Simulation summary

Within DFT (r2SCAN), NbMnCo₄ intermetallic (F4̄3m, #216) is found to have a density ρ of 8.57 g cm⁻³, a ΔE vs. competing phases of 21 meV atom⁻¹, a cohesive energy of 4.89 eV atom⁻¹ and an electronic density of states at the Fermi level N(EF) of 0.86 per eV per atom.